Calculated properties

Within r2SCAN+rVV10, Bi3Y7Te6 (P-31m) is found to have a net magnetic moment of 0.0 μB per atom.
Within r2SCAN+rVV10, AgNa2SbS4 (I-4) is found to have a net magnetic moment of 0.0 μB per atom.